Q: What does hybrid DFT (HSE06) give for a Ge(Si) center in Mg2Si in Pnma, orthorhombic (1 of 16 replaced)?
A: The DOS near EF (about ±0.4 eV) is 0.139 states/eV per atom.

Q: What does HSE12s give for a Ga(Ir) (q = 0) center (site 1 of 3) in Al4GaIr5 in P4/mmm, tetragonal (40-atom supercell)?
A: The DOS near EF (about ±0.4 eV) is 0.251 states/eV per atom.

Q: What does DFT (r2SCAN) give for a Cd(Zn) (q = 0) center (site 3 of 5) in Zn5CdMg2O8 in P3m1, trigonal (64-atom cell, μi = μi(pure element))?
A: The energy of formation is 1.13 eV.

Q: What does OFR2 give for a neutral Si vacancy in LaRh6Si3Sb in P-6m2 (33-atom cell, from the pure elements) (remark: doubtful: it includes the strain energy of another functional's geometry)?
A: The energy of formation is 3.40 eV.

Task: estimate the HISS result for Br substituting for S in Sc4As2SeS in P2/m (1 in 4).
Answer: DOS near EF (about ±0.4 eV) 0.332 states/eV per atom

Q: What does PBEsol+D3(BJ) give for a (11-20) slab of AlCdSbS in R3m, rhombohedral (8.5 Å slab)?
A: The electron affinity is 3.91 eV.

Q: What does HSEsol give for a (11-20) slab of CrZnLa2O6 in R-3, rhombohedral (11.1 Å slab)?
A: The largest on-site spin moment is 2.534 μ_B.

Q: What does DFT-PBEsol give for a (110) slab of In4Rh5Mn in P4/mmm, tetragonal (6.7 Å slab)?
A: The net magnetization is 0.41 μ_B/atom.